Relaxed structures from a DFT study of the reaction O-H* + O-V(NMe2)3* → (O)2V(NMe2)2* + HNMe2 (later ligand exchange; following O-H* + V(NMe2)4 → O-V(NMe2)3* + HNMe2; the grafted V is bonded to one O of the surface) on amorphous SiO2 with 4.1 OH per nm²

They can include metastable forms and reference structures, such as a clean host or a free molecule. Learned potentials proposed many of the starting structures, and made any amorphous part.

A slab (C6H29N3O60Si29V, net moment 1 μB), relaxed in r2SCAN+rVV10 with the first 34 atoms held:
128
Lattice="12.0481 0 0 -0.1842 12.0409 0 0 0 27.5" pbc="T T F"
H 6.495 8.504 6
H 1.397 2.37 6.221
H 5.891 4.253 6.189
H 11.44 11.547 6.235
O 0.269 11.591 6.618
O 0.771 2.226 6.933
O 8.161 3.645 7.092
H 10.633 4.226 7.212
Si 6.606 3.958 7.436
Si 6.571 8.685 7.449
Si 0.771 0.764 7.654
O 7.192 10.182 7.743
H 2.94 4.14 7.884
Si 9.444 3.98 8.027
O 5.941 2.668 8.148
O 7.549 7.546 8.092
O 5.076 8.57 8.086
O 2.237 0.405 8.21
O 6.488 5.182 8.481
O 9.145 0.083 8.704
O 11.695 0.874 8.784
O 9.067 5.368 8.81
O 3.884 10.753 8.875
O 9.703 2.679 8.951
Si 7.654 6.183 8.968
Si 7.948 10.878 9
Si 3.326 0.06 9.347
Si 10.2 1.178 9.301
Si 4.285 9.267 9.312
O 8.806 9.659 9.647
O 2.968 8.441 9.835
O 6.863 11.426 10.101
O 5.329 9.28 10.562
O 2.308 11.819 10.685
Si 3.02 4.298 9.329
O 3.024 5.893 9.461
O 4.469 1.163 9.659
Si 5.364 2.512 9.665
O 4.387 3.745 9.992
O 1.809 3.595 10.147
O 7.314 6.422 10.533
Si 2.849 7.021 10.573
O 6.531 2.605 10.798
O 10.348 1.095 10.902
Si 9.192 9.469 11.218
O 1.4 6.788 11.264
O 11.726 3.282 11.527
O 10.669 10.007 11.518
O 4.129 7.032 11.584
Si 1.292 3.32 11.659
O 8.998 7.955 11.712
Si 7.106 11.489 11.704
O 9.038 3.184 11.751
Si 10.45 2.374 11.903
Si 4.963 8.402 11.913
Si 7.614 2.43 11.993
Si 7.656 7.073 11.967
Si 2 0.286 12.137
O 7.97 0.855 12.056
O 8.164 10.349 12.105
O 1.946 1.923 12.209
O 0.321 11.8 12.373
O 6.405 7.986 12.499
O 1.681 4.584 12.632
Si 1.16 6.135 12.737
O 5.856 11.325 12.717
Si 11.407 10.599 12.829
O 3.978 9.265 12.854
O 7.942 6.021 13.15
O 11.704 6.169 13.337
O 2.755 11.629 13.268
O 10.716 1.858 13.399
O 0.215 9.351 13.392
O 7.121 2.774 13.493
H 4.44 4.009 13.478
O 1.958 7.194 13.696
O 10.336 11.266 13.88
Si 3.365 10.282 13.956
C 4.551 4.528 14.439
H 3.865 5.384 14.441
Si 1.159 8.463 14.373
H 7.999 10.352 14.449
Si 5.956 11.276 14.366
Si 10.311 0.737 14.488
H 5.57 4.908 14.503
H 2.769 2.457 14.642
Si 8.285 6.366 14.72
O 9.707 7.164 14.74
O 6.251 0.732 14.929
O 8.784 1.084 14.898
Si 7.369 1.901 14.866
Si 11.207 6.581 14.861
O 2.287 9.497 14.885
O 7.129 10.26 14.854
O 4.567 10.702 14.937
H 7.025 8.189 15.165
H 2.19 3.937 15.418
O 7.129 7.258 15.407
O 0.156 7.755 15.428
C 2.912 3.115 15.508
N 4.265 3.635 15.549
O 8.569 5.02 15.555
O 11.3 0.799 15.766
H 7.941 4.282 15.752
O 11.282 5.304 15.847
H 10.398 4.917 15.975
O 7.182 2.898 16.101
H 11.326 1.611 16.276
H 2.685 2.56 16.416
H 4.037 0.812 16.645
V 5.502 3.398 16.871
H 3.738 5.921 16.962
H 5.025 7.113 17.237
N 5.573 5.116 17.55
C 4.589 6.172 17.595
C 4.219 0.874 17.718
N 4.959 2.072 18.048
H 7.256 6.294 18.004
H 4.603 12.02 18.004
H 3.253 0.834 18.243
H 7.464 4.565 18.292
C 6.745 5.389 18.357
H 4.218 6.339 18.616
C 5.34 2.119 19.445
H 6.487 5.528 19.417
H 5.947 1.246 19.722
H 5.918 3.019 19.663
H 4.455 2.127 20.097

A slab (C6H29N3O60Si29V, net moment 1 μB), relaxed in r2SCAN+rVV10 with the first 34 atoms held:
128
Lattice="12.0481 0 0 -0.1842 12.0409 0 0 0 27.5" pbc="T T F"
H 6.495 8.504 6
H 1.397 2.37 6.221
H 5.891 4.253 6.189
H 11.44 11.547 6.235
O 0.269 11.591 6.618
O 0.771 2.226 6.933
O 8.161 3.645 7.092
H 10.633 4.226 7.212
Si 6.606 3.958 7.436
Si 6.571 8.685 7.449
Si 0.771 0.764 7.654
O 7.192 10.182 7.743
H 2.94 4.14 7.884
Si 9.444 3.98 8.027
O 5.941 2.668 8.148
O 7.549 7.546 8.092
O 5.076 8.57 8.086
O 2.237 0.405 8.21
O 6.488 5.182 8.481
O 9.145 0.083 8.704
O 11.695 0.874 8.784
O 9.067 5.368 8.81
O 3.884 10.753 8.875
O 9.703 2.679 8.951
Si 7.654 6.183 8.968
Si 7.948 10.878 9
Si 3.326 0.06 9.347
Si 10.2 1.178 9.301
Si 4.285 9.267 9.312
O 8.806 9.659 9.647
O 2.968 8.441 9.835
O 6.863 11.426 10.101
O 5.329 9.28 10.562
O 2.308 11.819 10.685
Si 3.02 4.299 9.329
O 3.024 5.894 9.461
O 4.47 1.163 9.659
Si 5.365 2.512 9.666
O 4.386 3.745 9.992
O 1.808 3.6 10.149
O 7.313 6.425 10.532
Si 2.849 7.021 10.574
O 6.531 2.609 10.801
O 10.349 1.098 10.902
Si 9.192 9.469 11.217
O 1.403 6.79 11.27
O 11.727 3.284 11.531
O 10.669 10.009 11.508
O 4.13 7.032 11.585
Si 1.292 3.324 11.662
O 8.998 7.956 11.713
Si 7.105 11.49 11.703
O 9.039 3.182 11.761
Si 10.453 2.373 11.907
Si 4.965 8.401 11.914
O 7.972 0.855 12.048
Si 7.614 2.429 11.997
Si 7.658 7.072 11.967
Si 2 0.29 12.135
O 8.164 10.349 12.107
O 1.948 1.925 12.206
O 0.319 11.807 12.368
O 6.406 7.984 12.501
O 1.682 4.585 12.636
Si 1.161 6.135 12.742
O 5.857 11.328 12.718
Si 11.41 10.599 12.816
O 3.979 9.266 12.854
O 7.949 6.013 13.141
O 11.705 6.178 13.341
O 2.754 11.631 13.266
O 10.725 1.853 13.402
O 0.228 9.354 13.369
O 7.12 2.762 13.5
H 4.533 4.111 13.528
O 1.96 7.194 13.702
O 10.339 11.254 13.875
Si 3.365 10.285 13.953
Si 1.161 8.468 14.364
H 7.974 10.316 14.386
Si 5.953 11.274 14.367
Si 10.31 0.734 14.48
C 4.565 4.592 14.515
H 3.811 5.389 14.525
H 2.939 2.385 14.56
H 5.546 5.053 14.64
Si 8.297 6.336 14.714
O 9.706 7.157 14.743
O 7.128 10.255 14.846
O 6.239 0.728 14.939
O 8.77 1.033 14.872
Si 7.373 1.882 14.868
Si 11.213 6.59 14.868
O 2.284 9.505 14.883
O 4.563 10.701 14.939
H 7.01 8.137 15.166
H 2.225 3.784 15.374
O 7.13 7.21 15.412
O 0.146 7.785 15.421
C 3.002 3.014 15.457
O 8.6 4.983 15.526
N 4.311 3.628 15.571
O 11.299 0.944 15.744
H 7.976 4.249 15.743
O 11.338 5.338 15.872
H 10.503 4.856 15.976
O 7.212 2.87 16.114
H 2.78 2.405 16.33
H 11.264 0.32 16.47
H 4.14 0.762 16.747
V 5.539 3.367 16.899
H 3.741 5.83 17.113
H 5.016 7.055 17.292
N 5.629 5.075 17.596
C 4.625 6.109 17.688
C 4.278 0.873 17.823
H 7.304 6.302 17.944
N 5.008 2.083 18.131
H 7.573 4.579 18.231
H 4.646 12.031 18.172
H 3.29 0.859 18.308
C 6.839 5.386 18.329
H 4.316 6.281 18.729
H 6.635 5.527 19.401
C 5.351 2.181 19.534
H 5.923 3.089 19.735
H 5.953 1.32 19.857
H 4.449 2.209 20.161

A slab (C6H29N3O60Si29V, net moment 1 μB), relaxed in r2SCAN+rVV10 with the first 34 atoms held:
128
Lattice="12.0481 0 0 -0.1842 12.0409 0 0 0 27.5" pbc="T T F"
H 6.495 8.504 6
H 1.397 2.37 6.221
H 5.891 4.253 6.189
H 11.44 11.547 6.235
O 0.269 11.591 6.618
O 0.771 2.226 6.933
O 8.161 3.645 7.092
H 10.633 4.226 7.212
Si 6.606 3.958 7.436
Si 6.571 8.685 7.449
Si 0.771 0.764 7.654
O 7.192 10.182 7.743
H 2.94 4.14 7.884
Si 9.444 3.98 8.027
O 5.941 2.668 8.148
O 7.549 7.546 8.092
O 5.076 8.57 8.086
O 2.237 0.405 8.21
O 6.488 5.182 8.481
O 9.145 0.083 8.704
O 11.695 0.874 8.784
O 9.067 5.368 8.81
O 3.884 10.753 8.875
O 9.703 2.679 8.951
Si 7.654 6.183 8.968
Si 7.948 10.878 9
Si 3.326 0.06 9.347
Si 10.2 1.178 9.301
Si 4.285 9.267 9.312
O 8.806 9.659 9.647
O 2.968 8.441 9.835
O 6.863 11.426 10.101
O 5.329 9.28 10.562
O 2.308 11.819 10.685
Si 3.021 4.289 9.322
O 3.039 5.885 9.451
O 4.473 1.162 9.662
Si 5.365 2.513 9.664
O 4.383 3.741 9.994
O 1.807 3.565 10.116
O 7.344 6.416 10.545
Si 2.854 7.016 10.555
O 6.533 2.64 10.792
O 10.365 1.098 10.9
O 1.393 6.775 11.216
Si 9.166 9.486 11.225
O 11.744 3.271 11.538
O 10.643 10.036 11.493
Si 1.311 3.295 11.636
O 4.12 7.04 11.581
O 9.061 3.204 11.735
O 9.012 7.97 11.721
Si 7.093 11.518 11.711
Si 10.458 2.374 11.898
Si 4.977 8.393 11.919
O 7.998 0.881 11.978
Si 7.634 2.45 11.966
Si 7.694 7.061 11.986
Si 1.987 0.277 12.128
O 8.122 10.351 12.113
O 1.961 1.911 12.21
O 0.3 11.808 12.334
O 6.409 7.941 12.508
O 1.726 4.564 12.581
Si 1.157 6.093 12.67
Si 11.419 10.583 12.792
O 5.85 11.458 12.756
O 4.034 9.266 12.898
H 4.582 4.05 13.17
O 8.029 6.024 13.172
O 11.69 6.065 13.245
O 0.225 9.322 13.32
O 2.702 11.586 13.257
O 10.697 1.855 13.404
O 7.162 2.774 13.479
H 5.547 5.419 13.719
O 1.917 7.152 13.659
H 3.782 5.523 13.763
C 4.633 4.856 13.913
O 10.405 11.222 13.901
Si 3.333 10.265 13.964
Si 1.104 8.408 14.33
Si 10.292 0.696 14.448
Si 5.874 11.426 14.414
O 8.704 0.823 14.713
H 7.926 10.6 14.73
Si 7.462 1.892 14.831
Si 8.316 6.38 14.76
H 3.834 2.409 14.875
Si 11.428 6.23 14.87
H 7.418 8.514 14.874
O 2.244 9.441 14.858
O 7.009 10.394 14.943
O 4.481 10.816 14.949
O 6.199 0.881 15.012
O 8.208 7.974 15.005
O 9.865 6.055 15.121
H 2.64 3.689 15.164
N 4.638 4.318 15.262
O 0.035 7.677 15.322
C 3.623 3.308 15.47
H 11.888 4.223 15.748
O 0.213 5.107 15.695
O 7.384 5.472 15.693
O 11.184 1.013 15.763
H 7.725 3.823 15.933
O 7.752 2.849 16.074
V 5.653 5.278 16.436
H 2.711 6.071 16.361
H 11.101 0.445 16.53
H 3.566 3.025 16.52
N 4.648 6.841 16.6
H 2.792 7.819 16.667
H 5.046 8.91 16.687
C 3.235 6.848 16.919
H 6.436 7.877 17.018
C 5.356 7.974 17.168
H 5.416 2.439 17.422
H 3.053 6.681 17.992
N 5.756 4.409 18.06
H 5.171 8.08 18.249
C 5.588 3 18.338
H 6.493 2.591 18.805
H 4.747 2.828 19.026
H 6.293 6.211 19.008
C 6.115 5.16 19.246
H 7.031 4.76 19.703
H 5.32 5.118 20.003

A slab (C6H29N3O60Si29V, net moment 1 μB), relaxed in r2SCAN+rVV10 with the first 34 atoms held:
128
Lattice="12.0481 0 0 -0.1842 12.0409 0 0 0 27.5" pbc="T T F"
H 6.495 8.504 6
H 1.397 2.37 6.221
H 5.891 4.253 6.189
H 11.44 11.547 6.236
O 0.269 11.59 6.618
O 0.771 2.226 6.933
O 8.161 3.645 7.092
H 10.634 4.226 7.212
Si 6.606 3.958 7.436
Si 6.571 8.685 7.449
Si 0.771 0.764 7.654
O 7.192 10.182 7.744
H 2.94 4.14 7.884
Si 9.444 3.98 8.027
O 5.941 2.668 8.148
O 7.549 7.546 8.092
O 5.076 8.57 8.086
O 2.237 0.405 8.21
O 6.488 5.182 8.481
O 9.145 0.083 8.704
O 11.695 0.874 8.784
O 9.067 5.368 8.81
O 3.884 10.753 8.875
O 9.703 2.679 8.951
Si 7.654 6.183 8.968
Si 7.948 10.878 9
Si 3.326 0.06 9.346
Si 10.2 1.178 9.301
Si 4.285 9.267 9.312
O 8.806 9.659 9.647
O 2.968 8.441 9.835
O 6.863 11.426 10.101
O 5.329 9.28 10.562
O 2.308 11.819 10.685
Si 3.02 4.295 9.327
O 3.037 5.892 9.447
O 4.473 1.161 9.66
Si 5.367 2.511 9.669
O 4.383 3.74 9.992
O 1.804 3.602 10.148
O 7.314 6.419 10.534
Si 2.858 7.015 10.561
O 6.528 2.616 10.81
O 10.346 1.094 10.902
O 1.408 6.773 11.246
Si 9.194 9.471 11.216
O 11.722 3.277 11.537
O 10.678 9.993 11.509
O 4.133 7.028 11.578
Si 1.288 3.312 11.657
O 8.996 7.956 11.71
Si 7.105 11.489 11.706
O 9.036 3.181 11.774
Si 10.446 2.363 11.916
Si 4.96 8.401 11.911
O 7.962 0.859 12.048
Si 7.607 2.432 12.011
Si 7.652 7.081 11.962
Si 2 0.278 12.139
O 8.17 10.354 12.103
O 1.941 1.915 12.206
O 0.325 11.782 12.372
O 6.403 7.992 12.496
O 1.685 4.571 12.637
Si 1.165 6.124 12.716
O 5.86 11.324 12.728
O 3.968 9.259 12.849
Si 11.41 10.581 12.824
O 7.939 6.041 13.16
O 11.696 6.17 13.288
O 2.751 11.621 13.273
O 10.719 1.84 13.407
O 0.212 9.325 13.388
O 7.122 2.764 13.52
O 1.957 7.176 13.683
O 10.345 11.236 13.875
Si 3.362 10.273 13.957
Si 1.161 8.443 14.364
Si 5.95 11.277 14.379
Si 10.321 0.707 14.497
H 2.613 2.979 14.505
H 8.012 10.407 14.523
Si 8.269 6.434 14.715
O 9.72 7.178 14.731
O 8.766 0.995 14.846
Si 11.207 6.557 14.814
Si 7.382 1.865 14.877
O 2.285 9.478 14.883
O 7.123 10.256 14.866
O 4.564 10.685 14.938
O 6.236 0.728 14.955
H 3.334 5.187 15.07
H 7.018 8.266 15.153
O 7.129 7.335 15.396
O 0.163 7.713 15.42
H 1.437 2.122 15.517
C 2.294 2.798 15.535
O 8.433 5.072 15.599
H 9.379 4.872 15.748
O 11.192 5.232 15.729
O 11.279 0.785 15.779
H 3.122 2.297 16.055
H 7.561 3.711 16.055
C 3.051 5.012 16.114
O 7.255 2.789 16.178
N 1.963 4.05 16.198
H 11.377 1.623 16.306
H 3.94 4.638 16.639
H 2.76 5.967 16.552
V 0.329 4.415 16.931
N 11.661 2.794 17.603
H 9.725 3.646 17.62
H 1.447 1.839 17.993
H 9.78 1.95 18.076
C 10.316 2.903 18.162
H 10.674 6.185 18.246
H 0.016 0.897 18.432
C 0.443 1.907 18.412
N 0.62 5.521 18.365
H 2.59 4.969 18.823
H 11.827 7.401 18.803
C 11.569 6.335 18.853
H 10.34 3.188 19.222
C 1.808 5.635 19.183
H 2.194 6.663 19.17
H 0.518 2.266 19.447
H 11.323 6.094 19.895
H 1.59 5.378 20.228

A slab (C6H29N3O60Si29V, net moment 1 μB), relaxed in r2SCAN+rVV10 with the first 34 atoms held:
128
Lattice="12.0481 0 0 -0.1842 12.0409 0 0 0 27.5" pbc="T T F"
H 6.495 8.504 6
H 1.397 2.37 6.221
H 5.891 4.253 6.189
H 11.44 11.547 6.236
O 0.269 11.59 6.618
O 0.771 2.226 6.933
O 8.161 3.645 7.092
H 10.634 4.226 7.212
Si 6.606 3.958 7.436
Si 6.571 8.685 7.449
Si 0.771 0.764 7.654
O 7.192 10.182 7.744
H 2.94 4.14 7.884
Si 9.444 3.98 8.027
O 5.941 2.668 8.148
O 7.549 7.546 8.092
O 5.076 8.57 8.086
O 2.237 0.405 8.21
O 6.488 5.182 8.481
O 9.145 0.083 8.704
O 11.695 0.874 8.784
O 9.067 5.368 8.81
O 3.884 10.753 8.875
O 9.703 2.679 8.951
Si 7.654 6.183 8.968
Si 7.948 10.878 9
Si 3.326 0.06 9.346
Si 10.2 1.178 9.301
Si 4.285 9.267 9.312
O 8.806 9.659 9.647
O 2.968 8.441 9.835
O 6.863 11.426 10.101
O 5.329 9.28 10.562
O 2.308 11.819 10.685
Si 3.021 4.295 9.327
O 3.038 5.891 9.447
O 4.473 1.161 9.66
Si 5.368 2.511 9.67
O 4.384 3.74 9.993
O 1.805 3.602 10.148
O 7.313 6.42 10.534
Si 2.859 7.015 10.561
O 6.528 2.615 10.811
O 10.345 1.094 10.902
O 1.409 6.773 11.245
Si 9.194 9.47 11.216
O 11.721 3.277 11.536
O 10.678 9.992 11.507
O 4.134 7.028 11.578
Si 1.287 3.312 11.657
O 8.996 7.956 11.71
Si 7.105 11.488 11.706
O 9.036 3.18 11.775
Si 10.446 2.363 11.916
Si 4.96 8.402 11.911
O 7.962 0.858 12.049
Si 7.606 2.431 12.013
Si 7.652 7.081 11.962
Si 2 0.278 12.139
O 8.17 10.353 12.103
O 1.94 1.915 12.207
O 0.326 11.781 12.371
O 6.403 7.992 12.497
O 1.683 4.572 12.636
Si 1.164 6.124 12.714
O 5.861 11.321 12.728
O 3.967 9.259 12.848
Si 11.411 10.58 12.822
O 7.937 6.04 13.159
O 11.695 6.173 13.284
O 2.752 11.622 13.273
O 10.721 1.838 13.406
O 0.212 9.323 13.385
O 7.12 2.761 13.522
O 1.957 7.176 13.683
O 10.344 11.235 13.873
Si 3.361 10.273 13.956
Si 1.161 8.442 14.363
Si 5.951 11.273 14.379
Si 10.324 0.705 14.496
H 2.662 3.039 14.519
H 8.011 10.397 14.521
Si 8.269 6.427 14.715
O 9.718 7.175 14.73
O 8.77 0.996 14.848
Si 11.206 6.557 14.81
Si 7.383 1.862 14.879
O 2.283 9.478 14.882
O 7.122 10.249 14.866
O 4.563 10.684 14.938
O 6.24 0.723 14.956
H 3.353 5.252 15.124
H 7.014 8.253 15.164
O 7.129 7.321 15.405
O 0.161 7.713 15.418
H 1.458 2.17 15.489
C 2.318 2.841 15.539
O 8.438 5.061 15.592
H 9.384 4.862 15.738
O 11.194 5.23 15.722
O 11.286 0.782 15.774
H 3.131 2.326 16.068
H 7.562 3.705 16.058
O 7.254 2.784 16.18
N 1.977 4.083 16.215
C 3.064 5.049 16.162
H 11.391 1.621 16.299
H 2.767 5.991 16.622
H 3.95 4.662 16.682
V 0.328 4.42 16.931
N 11.669 2.79 17.593
H 9.734 3.641 17.614
H 1.458 1.839 17.981
H 9.787 1.939 18.049
C 10.322 2.892 18.148
H 10.645 6.195 18.218
H 0.029 0.896 18.422
C 0.455 1.906 18.401
N 0.586 5.522 18.376
H 11.787 7.393 18.834
H 2.544 4.96 18.866
C 11.525 6.328 18.853
H 10.342 3.163 19.212
C 1.755 5.62 19.223
H 2.143 6.647 19.238
H 0.53 2.265 19.436
H 11.25 6.065 19.882
H 1.515 5.344 20.257

A slab (C4H22N2O60Si29V, net moment 1 μB), relaxed in r2SCAN+rVV10 with the first 34 atoms held:
118
Lattice="12.0481 0 0 -0.1842 12.0409 0 0 0 27.5" pbc="T T F"
H 6.495 8.504 6
H 1.397 2.37 6.221
H 5.891 4.253 6.189
H 11.44 11.547 6.236
O 0.269 11.59 6.618
O 0.771 2.226 6.933
O 8.161 3.645 7.092
H 10.634 4.226 7.212
Si 6.606 3.958 7.436
Si 6.571 8.685 7.449
Si 0.771 0.764 7.654
O 7.192 10.182 7.744
H 2.94 4.14 7.884
Si 9.444 3.98 8.027
O 5.941 2.668 8.148
O 7.549 7.546 8.092
O 5.076 8.57 8.086
O 2.237 0.405 8.21
O 6.488 5.182 8.481
O 9.145 0.083 8.704
O 11.695 0.874 8.784
O 9.067 5.368 8.81
O 3.884 10.753 8.875
O 9.703 2.679 8.951
Si 7.654 6.183 8.968
Si 7.948 10.878 9
Si 3.326 0.06 9.346
Si 10.2 1.178 9.301
Si 4.285 9.267 9.312
O 8.806 9.659 9.647
O 2.968 8.441 9.835
O 6.863 11.426 10.101
O 5.329 9.28 10.562
O 2.308 11.819 10.685
Si 3.033 4.287 9.315
O 3.053 5.884 9.426
O 4.467 1.163 9.656
Si 5.36 2.51 9.659
O 4.395 3.748 9.992
O 1.827 3.542 10.098
O 7.332 6.402 10.542
Si 2.852 7.006 10.536
O 6.524 2.603 10.783
O 10.349 1.107 10.899
O 1.378 6.742 11.164
Si 9.147 9.506 11.246
O 11.739 3.299 11.465
Si 1.306 3.284 11.61
O 4.114 7.024 11.569
O 9.023 3.225 11.658
O 9.003 7.973 11.691
O 10.577 10.088 11.663
Si 7.063 11.521 11.713
Si 10.436 2.427 11.841
Si 4.968 8.379 11.91
O 7.967 0.877 12.046
Si 7.621 2.454 11.959
Si 7.687 7.07 11.965
Si 1.973 0.247 12.138
O 8.062 10.333 12.116
O 1.915 1.886 12.206
O 0.305 11.757 12.395
O 6.4 7.929 12.504
O 1.751 4.552 12.552
Si 1.151 6.078 12.628
O 5.794 11.438 12.725
O 4.022 9.235 12.896
Si 11.347 10.645 12.973
O 11.693 6.002 13.219
O 8.063 6.057 13.167
O 2.701 11.553 13.265
O 10.641 1.977 13.355
O 7.153 2.85 13.456
O 1.885 7.184 13.578
O 0.044 9.341 13.587
Si 3.319 10.219 13.973
O 10.423 11.437 14.073
Si 1.056 8.348 14.389
Si 5.852 11.434 14.379
Si 10.322 0.949 14.558
H 2.364 3.41 14.698
Si 8.405 6.518 14.694
Si 7.37 1.99 14.837
H 7.655 8.723 14.778
O 6.165 0.902 14.93
O 8.724 1.07 14.873
Si 11.464 6.021 14.86
O 8.392 8.109 14.922
O 2.239 9.378 14.865
O 7.068 10.491 14.912
O 4.491 10.771 14.94
H 7.951 10.879 14.874
H 3.041 1.789 14.984
O 9.877 6.034 15.133
O 0.129 7.434 15.386
C 2.757 2.737 15.459
O 0.045 4.689 15.49
O 7.303 5.732 15.633
O 11.202 1.468 15.786
H 3.671 3.182 15.873
H 7.276 3.961 15.88
O 7.337 3.007 16.078
V 0.04 3.024 16.321
N 1.781 2.524 16.512
H 7.116 6.154 16.475
H 2.496 0.64 17.106
H 9.543 3.024 17.352
C 2.247 1.617 17.54
H 3.154 2.006 18.02
N 11.515 3.36 18.014
C 10.081 3.405 18.222
H 1.478 1.468 18.298
H 9.741 4.433 18.412
H 1.297 3.852 18.897
H 9.795 2.788 19.083
C 0.231 3.905 19.111
H -0.032 4.957 19.284
H 0.026 3.354 20.038

A slab (C4H22N2O60Si29V, net moment 1 μB), relaxed in r2SCAN+rVV10 with the first 34 atoms held:
118
Lattice="12.0481 0 0 -0.1842 12.0409 0 0 0 27.5" pbc="T T F"
H 6.495 8.504 6
H 1.397 2.37 6.221
H 5.891 4.253 6.189
H 11.44 11.547 6.236
O 0.269 11.59 6.618
O 0.771 2.226 6.933
O 8.161 3.645 7.092
H 10.634 4.226 7.212
Si 6.606 3.958 7.436
Si 6.571 8.685 7.449
Si 0.771 0.764 7.654
O 7.192 10.182 7.744
H 2.94 4.14 7.884
Si 9.444 3.98 8.027
O 5.941 2.668 8.148
O 7.549 7.546 8.092
O 5.076 8.57 8.086
O 2.237 0.405 8.21
O 6.488 5.182 8.481
O 9.145 0.083 8.704
O 11.695 0.874 8.784
O 9.067 5.368 8.81
O 3.884 10.753 8.875
O 9.703 2.679 8.951
Si 7.654 6.183 8.968
Si 7.948 10.878 9
Si 3.326 0.06 9.346
Si 10.2 1.178 9.301
Si 4.285 9.267 9.312
O 8.806 9.659 9.647
O 2.968 8.441 9.835
O 6.863 11.426 10.101
O 5.329 9.28 10.562
O 2.308 11.819 10.685
Si 3.031 4.284 9.315
O 3.044 5.881 9.429
O 4.467 1.163 9.657
Si 5.361 2.511 9.661
O 4.395 3.749 9.992
O 1.828 3.533 10.098
O 7.325 6.407 10.538
Si 2.848 7.006 10.537
O 6.521 2.607 10.791
O 10.346 1.104 10.899
O 1.375 6.747 11.169
Si 9.149 9.506 11.245
O 11.739 3.293 11.466
Si 1.305 3.278 11.611
O 4.113 7.021 11.568
O 9.022 3.221 11.667
O 9.005 7.973 11.683
O 10.58 10.086 11.661
Si 7.062 11.517 11.714
Si 10.436 2.421 11.845
Si 4.966 8.378 11.907
O 7.962 0.875 12.049
Si 7.619 2.452 11.968
Si 7.69 7.073 11.96
Si 1.974 0.243 12.14
O 8.064 10.332 12.115
O 1.916 1.883 12.21
O 0.307 11.751 12.394
O 1.751 4.549 12.548
O 6.396 7.923 12.507
Si 1.147 6.073 12.629
O 5.794 11.428 12.727
O 4.018 9.227 12.896
Si 11.352 10.637 12.972
O 8.062 6.049 13.15
O 11.688 5.995 13.218
O 2.701 11.547 13.268
O 10.647 1.967 13.357
O 7.155 2.844 13.47
O 1.883 7.171 13.587
O 0.048 9.331 13.58
Si 3.316 10.212 13.975
O 10.432 11.427 14.076
Si 1.051 8.338 14.392
Si 5.854 11.421 14.382
Si 10.328 0.939 14.559
H 2.411 3.465 14.723
Si 8.416 6.496 14.687
Si 7.376 1.975 14.846
H 7.679 8.717 14.77
O 6.168 0.889 14.935
O 8.728 1.052 14.865
Si 11.462 6.004 14.861
O 8.414 8.092 14.861
O 2.236 9.368 14.867
O 7.07 10.477 14.912
O 4.492 10.759 14.94
H 7.95 10.875 14.893
H 3.102 1.843 14.974
O 9.873 5.99 15.137
O 0.117 7.424 15.383
C 2.794 2.772 15.472
O 0.059 4.677 15.481
H 6.44 5.879 15.53
O 7.372 5.695 15.675
O 11.203 1.462 15.789
H 3.693 3.211 15.925
H 7.393 3.93 15.956
O 7.34 2.967 16.105
V 0.052 3.013 16.32
N 1.796 2.515 16.493
H 2.51 0.616 17.044
H 9.568 3.036 17.379
C 2.249 1.58 17.502
H 3.147 1.958 18.008
N 11.549 3.364 18.017
H 1.469 1.406 18.243
C 10.116 3.437 18.234
H 9.792 4.473 18.396
H 1.345 3.826 18.888
H 9.829 2.848 19.114
C 0.281 3.905 19.105
H 0.041 4.963 19.27
H 0.068 3.367 20.038
